DFT results

According to MACE-MPA-0 (machine-learned potential), Ba2TiSnO6 in Pmm2 (-1.5% biaxial strain in the (001) plane) has an average volume per atom of 13.8 Å³ per atom.

According to PBE, ordered Sn0.5Ge0.5 in I-4m2 (-0.5% biaxial strain in the (110) plane) has an average volume per atom of 23.6 Å³ per atom.

According to PBEsol, BiMnO3 in R3 (remark: not the ground state) has an average volume per atom of 11.9 Å³ per atom.

According to PBE+D3(BJ), GeSi2O6 in C222 has an average volume per atom of 14.7 Å³ per atom.